First-principles data

BeHg₄S₅ (I-4) by hybrid DFT (HSE06) => theoretical density 7.022 g cm⁻³, average nearest-neighbor distance 2.339 Å, unit-cell parameter a 8.969 Å, cell length c 5.712 Å, first-shell ⟨d⟩ at the S site 2.339 Å
ZrPtGe (P-62m) by DFT (r2SCAN) => theoretical density 11.54 g cm⁻³, average nearest-neighbor distance 2.626 Å, unit-cell parameter a 6.746 Å, cell length c 3.932 Å, mean bond length between the Pt site and its 12 nearest neighbours 2.905 Å
Sc₄SSe₅ (C2/m) by DFT (r2SCAN) => theoretical density 4.234 g cm⁻³, average nearest-neighbor distance 2.630 Å, unit-cell parameter a 16.61 Å, lattice parameter b 3.817 Å, cell length c 7.737 Å, β angle of the conventional unit cell 104.0 °
Sc3Sn (P63/mmc) by DFT (r2SCAN) => theoretical density 4.618 g cm⁻³, average nearest-neighbor distance 3.140 Å, unit-cell parameter a 6.421 Å, cell length c 5.107 Å, mean bond length between the Sc site and its 12 nearest neighbours 3.186 Å
CaB₂S₄ (Cccm) by DFT (r2SCAN) => theoretical density 2.503 g cm⁻³, average nearest-neighbor distance 2.074 Å, unit-cell parameter a 5.179 Å, lattice parameter b 9.853 Å, cell length c 9.879 Å, mean bond length between the B site and its 4 nearest neighbours 1.933 Å
A15 niobium-three-tin (Pm-3n), -1.6% strain applied along the [001] axis by DFT (r2SCAN) => theoretical density 8.876 g cm⁻³, average nearest-neighbor distance 2.689 Å, minimum distance from Nb to its nearest neighbors 2.599 Å, largest Nb–ligand distance in the first coordination shell 3.271 Å, ⟨ε_⊥⟩ 0.631 %; vs expt.: unstrained Nb3Sn (Cr3Si type, Pm-3n): density = 8.95 g/cm³
HgMnSeTe (P3m1) by DFT-PBEsol (remark: not the ground state) => theoretical density 6.555 g cm⁻³, average nearest-neighbor distance 2.618 Å, unit-cell parameter a 4.380 Å, cell length c 21.14 Å, mean bond length between the Mn site and its 4 nearest neighbours 2.607 Å
Rb₃LuBrCl₅ (P1) by DFT (r2SCAN) => theoretical density 3.254 g cm⁻³, average nearest-neighbor distance 2.802 Å, unit-cell parameter a 7.482 Å, lattice parameter b 7.681 Å, cell length c 8.059 Å, ⟨d_NN⟩ for Cl 2.583 Å
Sb2InGaS6 (R3) by DFT (r2SCAN) => theoretical density 4.303 g cm⁻³, average nearest-neighbor distance 2.478 Å, unit-cell parameter a 6.820 Å, cell length c 17.83 Å, average bond length from In to its 6 closest atoms 2.656 Å, average bond length from Ga to its 6 closest atoms 2.521 Å
Ba2SeH2 (P-3m1) by hybrid DFT (HSE06) => theoretical density 4.338 g cm⁻³, average nearest-neighbor distance 2.819 Å, unit-cell parameter a 4.582 Å, cell length c 7.489 Å, mean bond length between the Ba site and its 4 nearest neighbours 2.777 Å
Nb2CoRh5 (I4/mmm) by DFT (r2SCAN) => theoretical density 11.21 g cm⁻³, average nearest-neighbor distance 2.706 Å, unit-cell parameter a 5.429 Å, cell length c 7.629 Å, average bond length from Rh to its 12 closest atoms 2.709 Å, average bond length from Co to its 12 closest atoms 2.709 Å
TaPd₂Cu (I4/mmm) by DFT (r2SCAN) => theoretical density 13.08 g cm⁻³, average nearest-neighbor distance 2.734 Å, unit-cell parameter a 3.866 Å, cell length c 7.768 Å, mean bond length between the Ta site and its 12 nearest neighbours 2.738 Å
Hg2AsI2 (P-1) by r2SCAN+D3(BJ) => theoretical density 7.166 g cm⁻³, average nearest-neighbor distance 2.602 Å, unit-cell parameter a 7.179 Å, lattice parameter b 7.499 Å, cell length c 7.593 Å, mean bond length between the As site and its 3 nearest neighbours 2.505 Å
TiIrNiZn (I-4m2) by DFT (r2SCAN) => theoretical density 11.38 g cm⁻³, average nearest-neighbor distance 2.609 Å, unit-cell parameter a 3.944 Å, cell length c 6.834 Å, mean bond length between the Ti site and its 12 nearest neighbours 2.669 Å
Mn5Si (Cmmm) by DFT-PBEsol => theoretical density 7.913 g cm⁻³, average nearest-neighbor distance 2.388 Å, unit-cell parameter a 3.868 Å, lattice parameter b 8.482 Å, cell length c 3.873 Å, mean bond length between the Mn site and its 12 nearest neighbours 2.509 Å
LaNbS₄ (I4₁/a) by DFT (r2SCAN) => theoretical density 3.968 g cm⁻³, average nearest-neighbor distance 2.406 Å, unit-cell parameter a 6.443 Å, cell length c 14.52 Å, first-shell ⟨d⟩ at the S site 2.291 Å
AuGaS₂ (I-42d) by DFT (r2SCAN) => theoretical density 6.493 g cm⁻³, average nearest-neighbor distance 2.348 Å, unit-cell parameter a 5.652 Å, cell length c 10.59 Å, mean bond length between the Au site and its 4 nearest neighbours 2.508 Å
ZnCdGe₂P₃As (P1) by DFT (r2SCAN) => theoretical density 4.673 g cm⁻³, average nearest-neighbor distance 2.377 Å, unit-cell parameter a 5.634 Å, lattice parameter b 5.663 Å, cell length c 6.749 Å, mean bond length between the Ge site and its 4 nearest neighbours 2.365 Å
CdSb₂ (P4₃2₁2) by DFT (r2SCAN) => theoretical density 5.473 g cm⁻³, average nearest-neighbor distance 2.807 Å, unit-cell parameter a 6.216 Å, cell length c 22.36 Å, mean bond length between the Sb site and its 2 nearest neighbours 2.815 Å
Ca₄AgAu₃P₄ (Imm2) by DFT (r2SCAN) => theoretical density 6.540 g cm⁻³, average nearest-neighbor distance 2.690 Å, unit-cell parameter a 4.279 Å, lattice parameter b 15.77 Å, cell length c 7.399 Å, average bond length from Au to its 3 closest atoms 2.467 Å
anti-NiAs-type rhodium monoboride by DFT (r2SCAN) => theoretical density 9.330 g cm⁻³, average nearest-neighbor distance 2.131 Å, unit-cell parameter a 3.366 Å, cell length c 4.126 Å, mean bond length between the Rh site and its 6 nearest neighbours 2.200 Å; vs expt.: a = 3.309, c = 4.224 Å (hexagonal)
ZrHf₂TaN₄ (P2/m) by DFT (r2SCAN) => theoretical density 12.43 g cm⁻³, average nearest-neighbor distance 2.236 Å, unit-cell parameter a 5.510 Å, lattice parameter b 3.187 Å, cell length c 5.526 Å, β angle of the conventional unit cell 109.4 °
CuGeBi (F-43m) by DFT-PBEsol => theoretical density 9.008 g cm⁻³, average nearest-neighbor distance 2.744 Å, unit-cell parameter a 6.337 Å, mean bond length between the Ge site and its 4 nearest neighbours 2.744 Å
stannite Ag2ZnSiSe4 (I-42m) by DFT (r2SCAN) => theoretical density 5.373 g cm⁻³, average nearest-neighbor distance 2.408 Å, unit-cell parameter a 5.559 Å, cell length c 12.50 Å, mean bond length between the Se site and its 4 nearest neighbours 2.518 Å